DFT results

CaAu₂GaGe in #107 by r²SCAN+D3(BJ) -> N(E) within ~0.2 eV of E_F 0.367 states/eV per atom
ordered HgS₀.₂Te₀.₈ in #160 by Stillinger-Weber (force field) -> lowest zone-center optical phonon frequency (negative if imaginary) 22.14 cm⁻¹
BiCuO2 in P63/mmc by DFT (r2SCAN) -> onset energy of strong light absorption (abs. coeff. 10/μm) 2.335 eV, reflectance (589 nm) 25.00 %, RI at 589 nm 2.996, extinction coefficient κ (λ = 589 nm) 0.102, RI at 193 nm 1.612, extinction coefficient κ (λ = 193 nm) 1.686
ZnAl2Te4 in P-42m by DFT (r2SCAN) -> mean atomic volume 30.8 Å^3/atom
CaGaAlS₄ in #125 by DFT (r2SCAN) -> ρ_calc 2.843 g/cm³, mean NN distance 2.369 Å, unit-cell edge length a 7.218 Å, lattice constant c 5.941 Å, Ca-site bond length averaged over the 8 nearest neighbours 3.047 Å
CsRbSn₂Br₆ in #155 by DFT-PBEsol -> mean atomic volume 37.3 Å^3/atom
Cd₆SSeTe₄ in #156 by DFT (r2SCAN) (remark: without LO-TO splitting) -> highest optical phonon frequency at Γ 270 cm⁻¹
ordered Co₃Si₀.₅Ge₀.₅ in #225 by hybrid DFT (HSE06) -> calculated band gap E_g 0.00 eV
Mg₂Cd₃ZnTe₆ in #21 by PET-OMAD-S (machine-learned potential) -> lowest zone-center optical phonon frequency (negative if imaginary) 36.81 cm⁻¹, average lattice thermal conductivity at 300 K 4.384 W m-1 K-1, mean κ_lat of the monoisotopic crystal at T = 300 K 4.454 W m-1 K-1
cubic cadmium(II) sulfide in #216, [110], [001] shear strain component = +1.5% by Stillinger-Weber (force field) -> E_strain 0.813 meV atom⁻¹, shear component of the stress tensor 0.698 GPa
Y3Cd2Ag in P4/mmm by MS-PBEl -> calculated band gap E_g 0.00 eV
Hg2ZnSe3 in P3m1 by HSEsol -> calculated band gap E_g 0.34 eV
Ba2As in Fm-3m by rSCAN -> ΔH_f -1.06 eV atom⁻¹
TaNbCu3Al3 in P4mm by DFT-PBEsol -> N(E) within ~0.2 eV of E_F 0.520 states/eV per atom, VRH shear modulus G 69.30 GPa, E_Hill 179.7 GPa, second-order elastic constant C11 214.4 GPa, second-order elastic constant C12 121.8 GPa, second-order elastic constant C13 112.0 GPa
KRbAgRhF6 in F-43m by DFT (r2SCAN) -> frequency of the highest optical mode at Γ in the computed cell 516.7 cm⁻¹
Ti2IrSi3 in P4/mmm by MS2 (remark: doubtful: it includes the strain energy of another functional's geometry) -> ΔH_f -0.42 eV atom⁻¹
La₂PTe in #123, at the lattice parameters of La₂AsTe by hybrid DFT (HSE06) -> N(E) within ~0.2 eV of E_F 0.303 states/eV per atom, average Fermi velocity 8.275 10⁵ m/s
K3Au3P2 in R-3m by DFT (r2SCAN) -> mean atomic volume 26.8 Å^3/atom
B₂Al₄P₅As in #156, +1.5% isotropic strain within the (0001) plane by hybrid DFT (HSE06) -> calculated band gap E_g 1.37 eV
ordered VSe₀.₇₅S₁.₂₅ in #8 by HISS -> magnetic moment 0.37 Bohr magnetons per atom
HfMoGe in #62, -1% isotropic strain within the (010) plane by DFT (r2SCAN) -> longest Mo–neighbour distance in the first coordination sphere 2.739 Å, ε_zz (z normal to the (010) plane) 1.199 %
SnSeTe in C2/m by PET-OMat-S (machine-learned potential) (remark: doubtful: it relaxed to a cell whose proportions differ from the given one's by over 8%) -> ΔH_f -0.21 eV atom⁻¹
MnNi₂SnN in #123 by DFT (r2SCAN) -> ρ_calc 8.418 g/cm³, mean NN distance 2.119 Å, Mn–neighbour distance averaged over the 2 closest atoms 1.971 Å, Ni–neighbour distance averaged over the 2 closest atoms 1.954 Å
GaBF₄ in #121 by PET-MAD-S 1.6 (machine-learned potential) -> mean atomic volume 14.7 Å^3/atom